{"formula": "AuSiTe", "sg": "C2/m, monoclinic", "xc": "r2SCAN+rVV10", "elastic constant (C46) [GPa]": 5.5}
{"formula": "CsPbCoCl5", "sg": "C2/c", "xc": "r2SCAN+U+rVV10", "field gradient Vzz (Cs) [×10²¹ V/m²]": 7.12, "field gradient's asymmetry (Cs)": 0.65, "quadrupole coupling size (Cs) [MHz]": 0.590, "highest NQR line (Cs) [MHz]": 0.121, "field gradient Vzz (Pb) [×10²¹ V/m²]": -23.6, "field gradient's asymmetry (Pb)": 0.32}
{"formula": "AgO4Te", "sg": "Pca21, orthorhombic", "xc": "DFT (r2SCAN)", "volume [Å³ per atom]": 12.2}
{"formula": "SrRhZn2 intermetallic", "sg": "Cmcm, orthorhombic", "xc": "DFT (r2SCAN)", "remark": "metallic, and in good metals electrons carry most of the heat", "bulk over shear modulus": 2.32, "longitudinal sound speed [km/s]": 3.62, "transverse sound speed [km/s]": 1.89, "mean sound speed [km/s]": 2.12, "Debye temperature [K]": 228, "minimum lattice thermal conductivity [W/(m K)]": 0.54}
{"formula": "Ta5Tc4Os intermetallic", "sg": "P4/mmm, tetragonal", "xc": "DFT (r2SCAN)", "absorption of a small sphere in water (400 to 700 nm) [μm²/μm³]": 6.7, "absorption of a small sphere in water (700 to 1350 nm) [μm²/μm³]": 3.1}
{"formula": "V3Ru4Si (vanadium ruthenium silicide)", "sg": "R-3m, rhombohedral", "xc": "DFT (r2SCAN)", "states at the Fermi level per eV per atom of its element (V 3d)": 1.19, "states at the Fermi level per eV per atom of its element (Ru 4d)": 0.41, "states at the Fermi level per eV per atom of its element (Si 3p)": 0.029}
{"formula": "CuO11P4", "sg": "P-1, triclinic", "xc": "hybrid DFT (HSE06)", "calculated least direct gap [eV]": 4.72}
{"formula": "Mg5InSn2", "sg": "Immm", "xc": "DFT (r2SCAN)", "colour CIELAB (L*)": 89, "colour CIELAB (a*)": 1, "colour CIELAB (b*)": -2, "colour CIELAB (C*)": 2}